Computed values

Formula	Space group	System	Functional	Result
W4Si3Ge5	Imm2, No. 44	at 15 GPa	BEEF-vdW	density of states within about 0.4 eV of the Fermi energy 0.198 states/eV per atom
CrMoPt4	P4/mmm, No. 123	-	DFT (r2SCAN)	density of states within about 0.4 eV of the Fermi energy 0.836 states/eV per atom; Γ-point frequency of the computational cell's topmost phonon branch 284.7 1/cm
iron(II) sulfide	P4/nmm, No. 129	-	LDA (VWN)	density of states within about 0.4 eV of the Fermi energy 0.669 states/eV per atom
Mg5CdZn4Sn2	I4/mmm, No. 139	+2.4% biaxial strain in the (001) plane	r²SCAN+D3(BJ)	density of states within about 0.4 eV of the Fermi energy 0.329 states/eV per atom; strain energy 4.853 meV/atom; mean in-plane normal stress in the tension-positive convention 1.943 GPa